First-principles data

ordered W0.5Mo0.5 (P2/m) | PBE | density of states within about 0.4 eV of the Fermi level 0.546 states/eV per atom
NbWS2Te2 (P-6m2), substitutional P on the S site (P_S), 12.5% P-doped | r²SCAN+rVV10 (remark: doubtful: the cells may differ in a second way, such as a distortion that only some of them made, so their differences needn't come from the stated change) | density of states within about 0.4 eV of the Fermi level 0.523 states/eV per atom